1. MnPS4 in P-1: r²SCAN+rVV10 shifted to the HSE06 gap refractive index at 589 nm at 34° to the c axis 2.24, refractive index at 589 nm for light polarized at 34° to b 2.86, index of refraction at 589 nm approximately perpendicular to the bc-plane 3.81
2. C16H16BClFeO3 in P-1, triclinic: r²SCAN+rVV10 shifted to the HSE06 gap index of refraction at 35° to the a-axis for a wavelength of 589 nm 1.71, refractive index at 589 nm at 47° to the c axis 1.77, refractive index at 589 nm for light polarized at 43° to b 1.86
3. C4H16In2N2S7Sb2 in C2/c, monoclinic: r²SCAN+rVV10 shifted to the HSE06 gap index of refraction at 56° to the a-axis for a wavelength of 589 nm 2.12, refractive index at 589 nm at 23° to the c axis 2.24, refractive index n_b at 589 nm 2.31
4. AgF8Ni2Zn in C2/m, monoclinic: r²SCAN+U shifted to the HSE06 gap index of refraction at 41° to the a-axis for a wavelength of 589 nm 1.60, refractive index at 589 nm at 44° to the c axis 1.84, refractive index n_b at 589 nm 1.92
5. O7Si2Tl6 in P-3, trigonal: r²SCAN shifted to the HSE06 gap refractive index at 589 nm (E ⊥ c) 2.26, n_c(589 nm) 2.25
6. BiCmTe3 in R3m, rhombohedral: r²SCAN+rVV10 shifted to the HSE06 gap refractive index at 589 nm (E ⊥ c) 4.88, n_c(589 nm) 4.73
7. C20H20S4Sn in I-4, tetragonal: r²SCAN+rVV10 shifted to the HSE06 gap refractive index at 589 nm (E ⊥ c) 1.84, n_c(589 nm) 1.98
8. RbCuIn2Br8 in R-3: r²SCAN+rVV10 shifted to the HSE06 gap refractive index at 589 nm (E ⊥ c) 2.04, n_c(589 nm) 1.97
9. C2H16N2Na4O16P4Zn in P-1, triclinic: r²SCAN+rVV10 shifted to the HSE06 gap index of refraction at 38° to the a-axis for a wavelength of 589 nm 1.59, refractive index n for 589 nm light polarised nearly perpendicular to (010) 1.60, refractive index at 589 nm at 34° to the c axis 1.61
10. FeMo6Se8 in P1, triclinic: r²SCAN shifted to the HSE06 gap refractive index at 589 nm at 51° to the c axis 3.65, refractive index at 589 nm at 39° to the c axis 4.13, refractive index at 589 nm for light polarized at 29° to b 4.32
11. C12H18N8O6 in P-1, triclinic: r²SCAN+rVV10 shifted to the HSE06 gap index of refraction at 51° to the a-axis for a wavelength of 589 nm 1.50, index of refraction at 48° to the a-axis for a wavelength of 589 nm 1.86, refractive index at 589 nm for light polarized at 45° to b 1.95
12. AcN3W in R3c, rhombohedral: r²SCAN shifted to the HSE06 gap refractive index at 589 nm (E ⊥ c) 3.65, n_c(589 nm) 3.20